Simulation summary

[r²SCAN with half a core hole] amorphous In-Ga oxide (In:Ga = 1:1), O atom (neighbours In at 2.18 Å (which has 6 O), In at 2.21 Å (6 O), In at 2.28 Å (7 O), In at 2.30 Å (6 O)), defect-free, quenched sample 4, 1 eV broadening, energy scale calibrated to ZnO's measured peak (remark: not checked against measurements; a learned potential made the glass): peak cross-section of the O K-edge absorption (1st of 3 peaks) = 1.23 Mb, peak cross-section of the O K-edge absorption (2nd of 3 peaks) = 1.09 Mb, peak cross-section of the O K-edge absorption (3rd of 3 peaks) = 0.39 Mb
[LAK with a full core hole on r²SCAN geometries] a-InGaZnO (In:Ga:Zn = 1:3:6), O atom (neighbours Ga at 1.87 Å (which has 4 O), Ga at 1.91 Å (4 O), Ga at 1.91 Å (4 O)), quenched, defect-free, sample ID 3, 1 eV broadening applied, energy calibrant: measured ZnO peak (remark: not checked against measurements; a learned potential made the glass): peak cross-section of the O K-edge absorption (1st of 3 peaks) = 1.34 Mb, peak cross-section of the O K-edge absorption (2nd of 3 peaks) = 1.01 Mb, peak cross-section of the O K-edge absorption (3rd of 3 peaks) = 0.45 Mb